| Crystal | Space group | Case | Functional | Remark | Surface energy σ [J/m^2] |
|---|---|---|---|---|---|
| As9SbSe3Si2Te3 | No. 146 | (0001) slab | DFT-r2SCAN | - | 0.03 |
| CuZr2S4 | Fd-3m | (311) surface | DFT-r2SCAN | - | 0.82 |
| L10 AgSbTe2 | - | (211) slab | r2SCAN+rVV10 | - | 0.44 |
| Sr10Ca2Al14O32Te | I-4 | (100) surface | DFT-r2SCAN | perhaps lowered by a distortion | 1.20 |
| normal spinel Mg2O4Sn | - | (331) slab | DFT-r2SCAN | - | 1.74 |
| Cl6PmTl3 | No. 14 | (11-3) slab | r2SCAN+rVV10 | - | 0.24 |
| CuO2 | No. 58 | (130) slab | r2SCAN+U+rVV10 | may be polar | 0.84 |
| AlZr4N3 | P63/mmc | (10-12) surface | DFT-r2SCAN | - | 1.97 |
| Be8Ge7P16Ti | No. 81 | (102) slab | DFT-r2SCAN | may be polar | 1.21 |
| GaAlSe3 | Cc | (111) surface | r2SCAN+rVV10 | - | 0.55 |
| Cu6Si | R-3m | (10-10) surface | DFT-r2SCAN | - | 1.56 |
| half-Heusler AuMgSn | No. 216 | (111) slab | DFT-r2SCAN | - | 0.85 |
| AgFO2Ti | No. 46 | (011) slab | DFT-r2SCAN | - | 0.83 |
| C4N8SnZn3 | No. 5 | (001) slab | DFT-r2SCAN | perhaps lowered by a distortion | 0.20 |
| Cd12OTe15Zn4 | No. 160 | (11-20) slab | DFT-r2SCAN | - | 0.46 |
| CeRb2S3 | No. 12 | (110) slab | r2SCAN+rVV10 | - | 0.51 |
| ferroelastic K3NaO8Se2 | - | (11-2) slab | DFT-r2SCAN | - | 0.37 |
| S3ScY | No. 62 | (100) slab | r2SCAN+rVV10 | - | 1.00 |
| CdIn4S4Se4Zn | No. 216 | (310) slab | r2SCAN+rVV10 | - | 0.66 |
| CoCu12 | No. 204 | (100) slab | DFT-PBEsol | - | 1.77 |
| KC2PO4N4H6 | No. 43 | (010) slab | DFT-r2SCAN | - | 0.28 |
| CuBe3AlO5 | R3m | (10-11) surface | DFT-r2SCAN | may be polar | 1.46 |
| Co2GeSiTa2 | No. 122 | (102) slab, non-spin-polarized | DFT-r2SCAN | - | 2.93 |
| Al2GaN5SiZn | No. 4 | (101) slab | DFT-r2SCAN | - | 2.16 |